We ran DFT (r2SCAN) on the N_B-C_B associate in hexagonal BN (at the measured lattice, charge -1, C1 symmetry, atom: the defect's N, with 2 N as neighbours) (remark: the structure may be metastable in r2SCAN) and found that its N–N–N angle is 110 deg.